Formula & Symmetry & Case & Method & Remark & Result \\
\hline
RbKS & P42/mmc & - & evGW0@PBEsol & - & calculated band gap 3.78 eV \\
AlBrI2 & Cm & - & HSE06+D3 & - & calculated smallest direct gap 3.412 eV \\
ZnAl2Te4 & P-42m & - & DFT (r2SCAN) & - & mean lattice thermal conductivity at 300 K 7.827 W/(m K); lattice thermal conductivity across the c axis at 300 K 8.607 W/(m K); lattice thermal conductivity along the c axis at 300 K 6.266 W/(m K); mean lattice thermal conductivity at 300 K with a single isotope of each element 8.161 W/(m K) \\
Al₄InPAs₄ & R3m & uniaxially strained by +0.75% along [0001] & DFT (r2SCAN) & - & calculated band gap 1.18 eV \\
K₃P (potassium phosphide) & P6₃/mmc & - & TPSSh & - & calculated band gap 0.75 eV \\
Ga₂Al₂P₃Bi & P3m1 & - & DFT (r2SCAN) & - & formation energy -0.39 eV per atom \\
YLaSb₂B₂N₂ & P4mm & - & DFT (PBEsol) & - & lowest optical phonon at the zone centre (negative if imaginary) -163.3 cm⁻¹ \\
Zn₄SSe₂Te & Cmmm & - & hybrid DFT (HSE06) & - & lowest optical phonon at the zone centre (negative if imaginary) -97.90 cm⁻¹ \\
WNb₄CN₄ & P6̄m2 & - & rSCAN & - & volume 11.0 Å³ per atom \\
Hg₄CaS₃Te₂ & R3m & - & DFT (PBEsol) & without LO-TO splitting & highest zone-center phonon frequency 273 cm⁻¹ \\
Sr₄Pt intermetallic & P2/m & - & DFT (PBEsol) & without LO-TO splitting & highest zone-center phonon frequency 138 cm⁻¹ \\
RbKLi₂Se₂ (rubidium potassium lithium selenide) & P4mm & biaxial ε∥ = -3%, (110) plane & r2SCAN+D3(BJ) & - & calculated smallest direct gap 3.384 eV \\
SrSbPO6 & P312 & on the lattice of SrSbAsO6 & HISS & - & calculated band gap 5.65 eV \\
Mg₂Pt₃Si (magnesium platinum silicide) & R3̄m & - & DFT (PBEsol) & without LO-TO splitting & highest zone-center phonon frequency 386 cm⁻¹ \\
RbK₂LuBr₆ (rubidium potassium lutetium bromide) & R3 & - & hybrid DFT (HSE06) & - & calculated smallest direct gap 5.739 eV \\
TaIrCo intermetallic & P6₃/mmc & - & DFT (PBEsol) & - & elastic constant C33 569.2 GPa; elastic constant C44 109.3 GPa; Poisson's ratio (Hill average) 0.307; longitudinal speed of sound in a polycrystal 5.242 km/s; transverse speed of sound in a polycrystal 2.764 km/s; elastic Debye temperature 385.1 K \\